Computed values

Compound & Space group & System & Functional & Remark & Result \\
\hline
(101̄1) Ti₂N surface & P3̄1m & 9.7 Å thick & HSE & - & average DOS within approximately ±0.2 eV of the Fermi level 0.519 states/eV per atom \\
La2PdAgGe2 & P-6m2 & neutral La vacancy, 24-atom cell, from the pure elements & r²SCAN & - & formation enthalpy 4.97 eV \\
CaZnP & C2/m & - & GGA-PBEsol & - & formation energy per atom -0.78 eV per atom \\
(010) In₂Al₃P₃As₂ surface & Cm & 6.1 Å thick & HSE & - & calculated band gap Eg 1.13 eV \\
Zr₂IrPtSi₂ & Pmn2₁ & - & GGA-PBEsol & - & calculated band gap Eg 0.00 eV \\
Ge₂Si₉C & Cm & V_Si× defect (site 2 of 5), vs. pure elements, 48 atoms/cell & HSE & doubtful: it includes the strain energy of another functional's geometry & formation enthalpy 3.09 eV \\
Ga₄Al₃As₇ & C2 & V_Al× defect (site 2 of 2), vs. pure elements, 56 atoms/cell & r²SCAN+rVV10 & doubtful: it includes the strain energy of another functional's geometry & formation enthalpy 4.37 eV \\
K2MgH4Cr2O10 & P-1 & S substituting for O (site 2 of 5), 1 in 20 & PBEsol+U & - & calculated widest DOS gap near the Fermi level EF 2.314 eV; calculated gap between the highest occupied and lowest unoccupied levels 2.314 eV \\